Calculations on a neutral Ir-on-Ti antisite (next to 5 Ir and 7 Ti) in Ti4Ir3 in P63/m (28-atom cell) with PBEsol yield a N(E) within ~0.4 eV of EF of 0.695 states/eV per atom.
With PBEsol, we obtain for a neutral Ta vacancy (V_Ta) in M-europium tantalate (simulation box of 24 atoms) a mean outward displacement of first-shell atoms from the defect site of 0.369 Å and a maximum host-atom displacement Δr_max of 0.398 Å.
With PBEsol, we obtain for a (110) slab of tetragonal In5TiZr4 in P4/mmm (4.4 Å thin film) a N(E) within ~0.2 eV of EF of 2.220 states/eV per atom.
Calculations on a (100) slab of tetragonal Sc4CS3 in I4/mmm (7.6 Å thin film) with r2SCAN yield a N(E) within ~0.2 eV of EF of 0.371 states/eV per atom.